First-principles data

formula  space group  system  theory  remark  result
AlNi3Li2O6  C2  -  r2SCAN meta-GGA  -  calculated gap between filled and empty bands at the mesh's k-points, which can be wider than the band gap (0 if under 0.1 eV) 0.00 eV
In3AlN4  Pm  +1% uniaxial strain along [100]  PET-OMAD-S (machine-learned potential)  -  volume 14.2 Å³ per atom
HfTiZr2O8  I-42m  +3% biaxial strain in the (100) plane  DFT (PBEsol)  -  volume 11.3 Å³ per atom
HfNiO3  R3c  using the NiTiO3 cell parameters  mBJ  -  calculated band gap 4.90 eV
In5BP6  Cm  -  GFN1-xTB (tight binding)  -  shear modulus (Hill average) 29.34 GPa; Young's modulus (Hill average) 77.62 GPa
Cs2IBr  P4/mmm  -  DFT (PBE)  -  static permittivity 9.9
BiLa2  I4/mmm  (001) biaxial strain, ε = +1.5%  MACE-MPA-0 (machine-learned potential)  -  energy relative to the unstrained cell 3.766 meV/atom; mean in-plane stress, positive in tension 1.131 GPa
ordered In0.25Ga0.75Se  P3m1  -  PBE+rVV10L  -  calculated smallest direct gap 0.578 eV
Ni2Cu3Al3  C2/m  -1.5% biaxial strain in the (010) plane  r²SCAN+rVV10  -  density of states within about 0.2 eV of the Fermi level 0.324 states/eV per atom
Cu2SiO4  I41/amd  -0.75% strain applied along the [001] axis  DFT (PBEsol)  doubtful  density of states within about 0.4 eV of the Fermi level 0.273 states/eV per atom; uniaxial stress, positive in tension -0.383 GPa
ScInAu2F6  Fm-3m  -  PET-MAD-S 1.6 (machine-learned potential)  -  energy of formation -2.19 eV per atom
ordered TlGaSe0.5Te1.5  Fmm2  at 4.5 GPa  PBE+D4  -  volume 25.9 Å³ per atom